DFT results

Formula  Symmetry  System  Method  Remark  Result
NiGeO3  R32  R32 order with 88% unlike pairs  r2SCAN  not the ground state  energy of formation -1.50 eV/atom
LaRhPdSbAs  P4/nmm  -4.5% biaxial strain in the (001) plane, other dimensions held  r2SCAN  -  mean distance to the nearest neighbour 2.633 Å; shortest distance from As to its first shell of neighbours 2.401 Å; longest distance from As to its first shell of neighbours 2.401 Å
CS14  R-3m  at 0.5 GPa  HSE06+D3  -  calculated band gap 3.57 eV
Ga4TeSeS2  -  sheet, +0.75% uniaxial strain along a shortest lattice vector  MS2  doubtful  ionization energy 5.75 eV